BaSrHf2Pd4Bi4 (R3m)
functional: PET-OMat-S (machine-learned potential)
lowest optical-branch frequency at the BZ center (negative for an imaginary mode): 25.84 cm^-1

2H-CuInO₂, biaxial ε_∥ = +1.2%, (0001) plane
functional: r2SCAN+D3(BJ)
lowest optical-branch frequency at the BZ center (negative for an imaginary mode): 35.21 cm^-1

N2 Si1 Zn1 (No. 156), +0.8% [11̄00] uniaxial strain
functional: PET-OMAD-S (machine-learned potential)
lowest optical-branch frequency at the BZ center (negative for an imaginary mode): 166.7 cm^-1

Ag1 Co1 (No. 194)
functional: EAM (force field)
lowest optical-branch frequency at the BZ center (negative for an imaginary mode): 64.35 cm^-1

ordered Hf₀.₅Zr₀.₅C (No. 166), biaxial ε_∥ = +2%, (0001) plane
functional: r²SCAN
lowest optical-branch frequency at the BZ center (negative for an imaginary mode): 150.1 cm^-1

Cd1 Na2 Sb2 Sr1 (No. 26)
functional: PET-MAD-S 1.6 (machine-learned potential)
lowest optical-branch frequency at the BZ center (negative for an imaginary mode): 48.01 cm^-1

chalcopyrite AgGaS₂ (No. 122)
functional: PET-OMat-S (machine-learned potential)
lowest optical-branch frequency at the BZ center (negative for an imaginary mode): 35.85 cm^-1

B1 Br4 In1 S1 (No. 216)
functional: PBE
lowest optical-branch frequency at the BZ center (negative for an imaginary mode): -79.48 cm^-1

Li3LaBi2 (P-3m1), +2% biaxial strain in the (0001) plane
functional: PET-OMat-S (machine-learned potential)
lowest optical-branch frequency at the BZ center (negative for an imaginary mode): 58.12 cm^-1

Hf1 O8 Si2 Sn1 (No. 119), biaxial ε_∥ = -1.2%, (001) plane
functional: PBE
lowest optical-branch frequency at the BZ center (negative for an imaginary mode): 131.9 cm^-1

MgZnO2 (C2/m), +3% uniaxial strain along [010], other dimensions held
functional: PBEsol
lowest optical-branch frequency at the BZ center (negative for an imaginary mode): 115.0 cm^-1
one-third of the trace of the high-frequency dielectric tensor: 4.351
n_avg (long-wavelength limit, mean over directions): 2.086

Cr3WMo2N6 (Cm)
functional: SevenNet-l3i5 (machine-learned potential)
lowest optical-branch frequency at the BZ center (negative for an imaginary mode): 65.69 cm^-1

In1 N1 Sn2 (No. 194)
functional: PET-OMAD-S (machine-learned potential)
lowest optical-branch frequency at the BZ center (negative for an imaginary mode): 18.02 cm^-1

Bi2 Te3 (No. 166)
functional: LDA
lowest optical-branch frequency at the BZ center (negative for an imaginary mode): 46.67 cm^-1

Hg1 Pb2 S3 (No. 164)
functional: PET-MAD-S 1.6 (machine-learned potential)
lowest optical-branch frequency at the BZ center (negative for an imaginary mode): -100.7 cm^-1

Ni1 Pd1 Si1 (No. 216)
functional: LDA
lowest optical-branch frequency at the BZ center (negative for an imaginary mode): 216.6 cm^-1